Computed values

r2SCAN+rVV10 gives fcc Pt(111) on top of cubic NiAl(111), fit 3 an interfacial work of separation of 4.26 J/m^2, a smallest cross-interface atomic separation of 2.32 angstrom and a contact potential difference of 1.51 eV.
r2SCAN+rVV10 gives orthorhombic Cs₂S₃(110) on top of cubic Ge(111) an interfacial work of separation of 0.634 J/m^2, a smallest cross-interface atomic separation of 2.38 angstrom and an interface dipole of -2.07 eV.